* CH3OH(a) → CH3O(a) + H(a) on Ru(0001) precovered with 1.3 2,3-dimethylbutadiene/nm², 1.59 nm² cell, dmbd: 2,3-dimethylbutadiene: RPBE//rev-vdW-DF2 (remark: the clean surface's cell may differ in width) energy of the transition state less that on the clean surface, both relative to the gas 0.07 eV